DFT results

We ran r2SCAN on monoclinic TiB3O6 [#15] and found that its volume is 9 Å³ per atom.
We ran revTPSS on TiTaMo4 [P4/mmm] and found that its formation energy is -0.2 eV per atom.
We ran r2SCAN on Sc2Mg3Sn3 [P63/mcm] and found that its magnetic moment is 0.0 μB per atom.
We ran r2SCAN on Sc4InN3 [P63/mmc] and found that its volume is 14 Å³ per atom.
When monoclinic RbSc13Ti6S32 [#10] is calculated with r2SCAN+rVV10, the mean surface energy of the equilibrium shape is 0.24 J/m², the share of the equilibrium shape on its main form of face is 76 %, the flatness of the equilibrium shape is 5.77, the elongation of the equilibrium shape is 1.02, the sphericity of the equilibrium shape is 0.57 and the formation energy of a 5 nm particle is -1.846 eV per atom.
We ran r2SCAN on orthorhombic HgTi2O5 [#63] and found that its calculated least direct gap is 2.49 eV.
When rhombohedral BiMg2ScO6 [#146] is calculated with PBEsol, the calculated band gap is 1.9 eV.
We ran r2SCAN on cubic TiAl12 [#204] and found that its formation energy is -0.1 eV per atom.
We ran HSE06 on tetragonal Cu2FeI4 [#82] and found that its calculated band gap is 2.4 eV.
We ran r2SCAN on monoclinic YbNb8C6As4 [#10] and found that its bulk modulus is 143 GPa.
We ran r2SCAN+rVV10 on monoclinic Rb4SrGd2ThO8 [#12] and found that its bulk modulus is 79 GPa.
When a (01-12)-oriented rhombohedral Zr19N20 surface [#160] is calculated with r2SCAN, the surface energy is 2.3 J/m².
We ran r2SCAN+rVV10 on orthorhombic germanium monosulfide [#62] and found that its density is 4.08 g/cm³, its energy above competing phases is 28 meV/atom and its cohesive energy is 3.84 eV/atom. As measured, GeS (amorphous) has a density of 3.31 g/cm³.
When orthorhombic Ni6Pd5Ge6 [#38] is calculated with r2SCAN, the volume is 14 Å³ per atom.
We ran HSE06 on orthorhombic MgBe2F6 [#72] and found that its volume is 14 Å³ per atom.
When the (101) surface of TiGeSi [Fdd2] is calculated with r2SCAN, the surface energy is 1.7 J/m².